Calculated properties

Crystal  Theory  Remark  Nearest I neighbor distance in the transition-state geometry of the most favorable hop [Å]  Adatom height at the transition state of the easiest hop, relative to the clean surface's outermost atom [Å]  Bader charge at the saddle point of the lowest-barrier hop [e]  Hirshfeld spin moment (absolute value) of the diffusing adatom at the top of the lowest hopping barrier [μB]
isolated Pt adatom on Pt(111) with 0.25 ML I  PBEsol  the added element's arrangement is assumed  2.60  -0.07  -0.16  0.00